Computed values

| Compound | Functional | Remark | Formation energy E_f with respect to gaseous H2O, CH4 and H2 [eV] |
|---|---|---|---|
| Ir(100) with adsorbed cyclo-C(O)CCCHCHCH | RPBE//rev-vdW-DF2 | the same calculation in rev-vdW-DF2 missed its lab check | 8.49 |